DFT-HSE06 run on HfSiO4 [I41/amd] finished: calculated bandgap = 7.16 eV [lab value: HfSiO4 (amorphous): band gap = 6.0 eV]